When gaseous AlH2(CH2CHCH2) (10 Pa partial pressure, N2 buffer gas at 100 Pa) is calculated with unimolecular rate theory on CCSD(T)//PBE0-D3(BJ) (remark: the same calculation in ωB97M-V missed its lab check on main-group rates), the log10 of the total one-step unimolecular decomposition rate in s⁻¹ (100 °C) is -4.7, the log10 of the total one-step unimolecular decomposition rate in s⁻¹ (200 °C) is -1.0, the log10 of the total one-step unimolecular decomposition rate in s⁻¹ (300 °C) is 1.4, the log10 of the total one-step unimolecular decomposition rate in s⁻¹ (400 °C) is 3.1 and the temperature at which the total one-step unimolecular decomposition rate reaches 0.01 s⁻¹ is 170 °C.
When gaseous Al(N(CH3)2)Br2 (10 Pa in 100 Pa of N2) is calculated with unimolecular rate theory on r2SCAN-D4//PBE0-D3(BJ) (remark: the same calculation in ωB97M-V missed its lab check on main-group rates), the log10 of the total one-step unimolecular decomposition rate in s⁻¹ (100 °C) is -7.8, the log10 of the total one-step unimolecular decomposition rate in s⁻¹ (200 °C) is -3.3, the log10 of the total one-step unimolecular decomposition rate in s⁻¹ (300 °C) is -0.4, the log10 of the total one-step unimolecular decomposition rate in s⁻¹ (400 °C) is 1.7 and the temperature at which the total one-step unimolecular decomposition rate reaches 0.01 s⁻¹ is 240 °C.
We ran unimolecular rate theory on PBE0-D3(BJ) on gaseous Al(acac)(CH3)2 (10 Pa in 100 Pa of N2, acac: acetylacetonate) (remark: the same calculation in ωB97M-V missed its lab check on main-group rates) and found that its log10 of the total one-step unimolecular decomposition rate in s⁻¹ (100 °C) is -17.7, its log10 of the total one-step unimolecular decomposition rate in s⁻¹ (200 °C) is -11.3, its log10 of the total one-step unimolecular decomposition rate in s⁻¹ (300 °C) is -7.1, its log10 of the total one-step unimolecular decomposition rate in s⁻¹ (400 °C) is -4.1 and its temperature at which the total one-step unimolecular decomposition rate reaches 0.01 s⁻¹ is 495 °C.
When gaseous Zr(CH3O)(MeCp)2(CH3) (10 Pa partial pressure, N2 buffer gas at 100 Pa) is calculated with unimolecular rate theory on ωB97M-V//PBE0-D3(BJ) (remark: this method missed its lab check on main-group rates), the log10 of the total one-step unimolecular decomposition rate in s⁻¹ (100 °C) is -8.8, the log10 of the total one-step unimolecular decomposition rate in s⁻¹ (200 °C) is -4.4, the log10 of the total one-step unimolecular decomposition rate in s⁻¹ (300 °C) is -1.5, the log10 of the total one-step unimolecular decomposition rate in s⁻¹ (400 °C) is 0.6 and the temperature at which the total one-step unimolecular decomposition rate reaches 0.01 s⁻¹ is 280 °C.
When gaseous CH3C(CH3)C(CH3)CH3 (10 Pa in 100 Pa of N2) is calculated with unimolecular rate theory on ωB97M(2)//PBE0-D3(BJ) (remark: the same calculation in ωB97M-V missed its lab check on main-group rates; faster routes may be missing), the log10 of the total one-step unimolecular decomposition rate in s⁻¹ (100 °C) is -25.2, the log10 of the total one-step unimolecular decomposition rate in s⁻¹ (200 °C) is -17.1, the log10 of the total one-step unimolecular decomposition rate in s⁻¹ (300 °C) is -11.9, the log10 of the total one-step unimolecular decomposition rate in s⁻¹ (400 °C) is -8.2 and the temperature at which the total one-step unimolecular decomposition rate reaches 0.01 s⁻¹ is 660 °C.
When gaseous SiH2Br2 (10 Pa partial pressure, N2 buffer gas at 100 Pa) is calculated with unimolecular rate theory on CCSD(T)//PBE0-D3(BJ) (remark: the same calculation in ωB97M-V missed its lab check on main-group rates), the log10 of the total one-step unimolecular decomposition rate in s⁻¹ (100 °C) is -24.3, the log10 of the total one-step unimolecular decomposition rate in s⁻¹ (200 °C) is -16.3, the log10 of the total one-step unimolecular decomposition rate in s⁻¹ (300 °C) is -11.2, the log10 of the total one-step unimolecular decomposition rate in s⁻¹ (400 °C) is -7.7 and the temperature at which the total one-step unimolecular decomposition rate reaches 0.01 s⁻¹ is 680 °C.
When gaseous Al(CH2CHCH2)I2 (10 Pa partial pressure, N2 buffer gas at 100 Pa) is calculated with unimolecular rate theory on PBE0-D3(BJ) (remark: the same calculation in ωB97M-V missed its lab check on main-group rates), the log10 of the total one-step unimolecular decomposition rate in s⁻¹ (100 °C) is -12.9, the log10 of the total one-step unimolecular decomposition rate in s⁻¹ (200 °C) is -7.4, the log10 of the total one-step unimolecular decomposition rate in s⁻¹ (300 °C) is -3.6, the log10 of the total one-step unimolecular decomposition rate in s⁻¹ (400 °C) is -0.7 and the temperature at which the total one-step unimolecular decomposition rate reaches 0.01 s⁻¹ is 355 °C.
When gaseous Al(N(CH3)2)2(CH3O) (10 Pa partial pressure, N2 buffer gas at 100 Pa) is calculated with unimolecular rate theory on ωB97M-V//PBE0-D3(BJ) (remark: this method missed its lab check on main-group rates), the log10 of the total one-step unimolecular decomposition rate in s⁻¹ (100 °C) is -12.1, the log10 of the total one-step unimolecular decomposition rate in s⁻¹ (200 °C) is -6.8, the log10 of the total one-step unimolecular decomposition rate in s⁻¹ (300 °C) is -3.3, the log10 of the total one-step unimolecular decomposition rate in s⁻¹ (400 °C) is -0.9 and the temperature at which the total one-step unimolecular decomposition rate reaches 0.01 s⁻¹ is 350 °C.